Q: What does DFT-PBEsol give for MoZn12 (Im-3) (remark: without LO-TO splitting)?
A: The highest-frequency Γ mode without LO–TO splitting is 232 cm^-1.

Q: What does DFT-PBEsol give for ScZnIn2 (P4/mmm)?
A: The cell volume per atom is 19.6 Å^3/atom.